Calculated properties

CrCu₂ZnN (#123) was studied in r²SCAN (remark: doubtful), where its heat of formation equals 0.1 eV per atom.
Within r²SCAN, Cs2K2Zn4Sb3P (Cm) is found to have an atomic volume of 32 A^3/atom.
ZrNbSnS6 (P3m1) was studied in optPBE-vdW (remark: doubtful: it includes the strain energy of another functional's geometry), where its heat of formation equals -1.1 eV per atom.
Within r2SCAN+rVV10, gamma-molybdenum monocarbide (#187) is found to have an atomic volume of 10 A^3/atom.
Within r²SCAN, Zr₃PtNiZnAl₃ (#174) is found to have an elastic constant C33 of 193.6 GPa, an elastic constant C44 of 108.2 GPa, a Poisson's ratio (Hill) of 0.276, a longitudinal wave velocity of the polycrystalline aggregate of 5.740 km s⁻¹, a polycrystalline shear wave velocity of 3.192 km s⁻¹ and a Debye temperature (elastic) of 411.8 K.
Within r2SCAN+rVV10, manganese tetraboride (MnB₄) (#71) (parallel spins) is found to have a calculated bandgap of 0.0 eV.
Within HSE, MgBeCd₄S₆ (#8) is found to have a heat of formation of -0.9 eV per atom.
Within GGA-PBEsol, Zr₆FeSb₂ (#189) is found to have a heat of formation of -0.6 eV per atom.